Simulation summary

Formula; Symmetry; Functional; d ln μ/d ln V of the magnetic moment μ; B [GPa]
Co5Al; Cmmm; r²SCAN; 0.48; 189
Y4CoAl; F-43m, cubic; r²SCAN; 9.95; 57.6
CaVNiP2; I-4m2, tetragonal; r²SCAN; 0.64; 61.6
ScNbMn4; R3m, rhombohedral; r²SCAN; 1.63; 68.0
V10Fe; C2/m; r²SCAN; 11.8; 148
Mn2TiSi; P4/mmm; r²SCAN; 2.41; 121
MoCr4Pt; F-43m; r²SCAN; 17.2; 182
NiPd2; I4/mmm; r²SCAN; 0.31; 187